First-principles data

Within r2SCAN+rVV10, perovskite-structured SrTiO₃ ((111) film at +0.5% biaxial strain, space group Cc, pseudocubic axes a ≤ b ≤ c) (remark: not checked against measurements; functionals disagree on how polar it is; its symmetry isn't settled; omits the quantum motion that keeps real SrTiO3 non-polar) is found to have an average a-axis polar displacement of titanium atoms of 0.049 Å, a mean polar displacement Δ_Ti along b of 0.044 Å and an average polar displacement of Ti along c of 0.044 Å.